According to r2SCAN, MnNb11As2Te14 (Pm) has a ρ$_{calc}$ of 7.00 g/cc, a ΔE vs. competing phases of 37 meV/atom, a cohesive energy (E$_{coh}$) of 4.55 eV/atom and a DOS at the Fermi level of 0.45 per eV per atom.
At the revTPSS level, CsRuPtGe2 (I-4m2) shows a ρ$_{calc}$ of 7.75 g/cc and a DOS at the Fermi level of 0.64 per eV per atom.
At the r2SCAN level, Re$_{25}$Co$_{3}$B$_{12}$ (rhenium cobalt boride) (#6) shows a ρ$_{calc}$ of 17.73 g/cc, a ΔE vs. competing phases of 8 meV/atom, a cohesive energy (E$_{coh}$) of 7.17 eV/atom and a DOS at the Fermi level of 0.43 per eV per atom.
According to r2SCAN, Na$_{5}$Nb$_{8}$O$_{16}$ (sodium niobium oxide) (#164) has a ρ$_{calc}$ of 5.18 g/cc, a ΔE vs. competing phases of 92 meV/atom, a cohesive energy (E$_{coh}$) of 6.03 eV/atom and a DOS at the Fermi level of 0.22 per eV per atom.
At the r2SCAN level, LaGeBO$_{5}$ (lanthanum borogermanate) (#144) shows a ρ$_{calc}$ of 5.15 g/cc, a ΔE vs. competing phases of -5 meV/atom and a cohesive energy (E$_{coh}$) of 6.30 eV/atom.
According to r2SCANh, SrLa$_{3}$Al$_{4}$O$_{12}$ (strontium lanthanum aluminum oxide) (#123) has a ρ$_{calc}$ of 6.17 g/cc and a ΔE vs. competing phases of 42 meV/atom.
At the r2SCAN level, Co4IrPt4 (Cmcm) shows a ρ$_{calc}$ of 16.47 g/cc, a ΔE vs. competing phases of 67 meV/atom, a cohesive energy (E$_{coh}$) of 5.47 eV/atom and a DOS at the Fermi level of 0.66 per eV per atom.
At the r2SCAN level, Ta$_{3}$Co$_{4}$Be$_{7}$B (tantalum cobalt beryllium boride) (#225) shows a ρ$_{calc}$ of 9.36 g/cc, a ΔE vs. competing phases of 43 meV/atom, a cohesive energy (E$_{coh}$) of 5.35 eV/atom and a DOS at the Fermi level of 0.31 per eV per atom.
At the r2SCAN level, Li2Ba3Cu2MgGe2SiS12 (P1) shows a ρ$_{calc}$ of 3.50 g/cc, a ΔE vs. competing phases of 46 meV/atom and a cohesive energy (E$_{coh}$) of 4.19 eV/atom.
At the r2SCAN+rVV10 level, NaCu$_{3}$S$_{2}$ (sodium copper sulfide) (#155) (spin polarization neglected) shows a ρ$_{calc}$ of 4.62 g/cc and a cohesive energy (E$_{coh}$) of 3.77 eV/atom.
At the r2SCAN level, Rb2NaCa4CuI12 (C2/m) shows a ρ$_{calc}$ of 3.71 g/cc, a ΔE vs. competing phases of 27 meV/atom and a cohesive energy (E$_{coh}$) of 3.11 eV/atom.
At the r2SCAN level, SrNb4C4 (I4/m) shows a ρ$_{calc}$ of 6.49 g/cc, a cohesive energy (E$_{coh}$) of 6.87 eV/atom and a DOS at the Fermi level of 0.49 per eV per atom.